Computed values

[r2SCAN meta-GGA] (112̄0) InYN₂ surface (P3m1, trigonal): surface energy σ = 1.46 J/m2
[r2SCAN meta-GGA] GeO2 (P2/m), (001) surface: surface energy σ = 0.93 J/m2
[r2SCAN meta-GGA] (011̄2) Na₈LiC₃N₁₅ surface (R3m, rhombohedral): surface energy σ = 0.43 J/m2
[r2SCAN meta-GGA] (113) Rh₃Fe₈Mn surface (Pmmm, orthorhombic): surface energy σ = 2.31 J/m2